Computed values

With PBEsol, we obtain for a (001) slab of ullmannite-type IrSbSe (thickness t = 12.4 Å) an electron affinity (EA) of 4.63 eV.

Calculations on the (11-20) surface of ZrAgAl (P-6m2) (11.2 Å film) with r²SCAN+rVV10+SOC yield a workfunction of 4.36 eV.